formula	symmetry	case	theory	remark	result
CoRhF6	R-3	(11-20) surface, 9.9 Å film	DFT-HSE06	doubtful: it includes the strain energy of another functional's geometry	surface energy 0.28 J/m²
CeInPt	P-62m	-	MACE-MPA-0 (machine-learned potential)	-	energy of formation -0.93 eV per atom
Ti4Ir3	P-1	neutral Ir vacancy (site 3 of 3), 28-atom cell	HISS	-	density of states within about 0.4 eV of the Fermi level 0.403 states/eV per atom
Ge$_2$O$_5$Sr	P-1	antimony dopant on a germanium site (site 1 of 3), sublattice concentration 1/8	DFT-HSE06	-	calculated widest gap near the Fermi level 3.312 eV; calculated gap between filled and empty levels 0.000 eV
paraelectric Al$_2$BaO$_4$	-	arsenic dopant on an oxygen site (5-fold site), sublattice concentration 1/24	DFT-PBEsol	-	substitution energy 7.06 eV
(100)-oriented Cl$_3$RbSn surface	P2$_1$/m	5.5 Å thick	HSEsol	-	ionization potential 7.07 eV
MgNiO3	Pnma	(001) surface, 9.7 Å film	DFT-r2SCAN	-	electron affinity 6.10 eV
NbW3S5Se3	P3m1	neutral S vacancy (site 2 of 5), 36-atom cell, from the pure elements	rev-vdW-DF2	-	defect formation energy 3.69 eV
(11-20)-oriented Mo$_2$V$_3$ surface	R-3m	8.5 Å thick	MS-B86bl	-	work function 4.52 eV
(001)-oriented IrPTe surface	P2$_1$3	12.0 Å thick	DFT-PBEsol	-	electron affinity 4.65 eV
RuV$_4$W	Cmmm	-	DFT-PBEsol	without LO-TO splitting	top optical phonon 335 cm⁻¹
(001)-oriented orthorhombic Cl$_2$Pb surface	-	10.0 Å thick	TPSS	doubtful: it includes the strain energy of another functional's geometry	surface energy 0.24 J/m²
AlGa$_2$Li$_3$O$_6$	C2/m	zinc dopant on a lithium site (site 2 of 2), sublattice concentration 1/12	DFT-r2SCAN	-	lattice constant a 5.022 Å; lattice constant b 8.697 Å; lattice constant c 5.105 Å; mean distance from the doped site to its 6 nearest neighbours 2.156 Å; change in volume per atom 2.776 %
Ca$_2$HfSb$_4$Zr	P2/m	neutral antisite zirconium on the hafnium sublattice, 32-atom host supercell	revTPSS	-	density of states within about 0.4 eV of the Fermi level 0.271 states/eV per atom
ZnGeO3	Pnma	P substituting for O (4-fold site), 1 in 24	DFT-HSE06	-	substitution energy 6.72 eV
Au$_2$CaZn$_5$	Immm	-	DFT-HSE06	doubtful: it includes the strain energy of another functional's geometry	energy of formation -0.30 eV per atom